First-principles data

With GGA-PBEsol, we obtain for Cs2Sr2STe2 (space group #12) a ΔE_f of -1.40 eV per atom.
With GGA-PBEsol, we obtain for Ge_Al in ordered W1.5Mo1.5Al (space group #155) (substitution level 1/8) an energy of substitution of 0.25 eV.
With GGA-PBEsol, we obtain for V_Al[0] (site 8 of 9) in Pt4NiCuAl9 (space group #8) (supercell size: 45 atoms) a DOS near E_F (about ±0.4 eV) of 0.448 states/eV per atom.
Calculations on a (001)-oriented surface of RbK2H2F (space group #139) (t_film = 8.4 Å) with HSE06 hybrid DFT yield a slab thickness d between the centres of the outermost atoms of 5.730 Å and a minimum distance between any two atoms of 2.801 Å.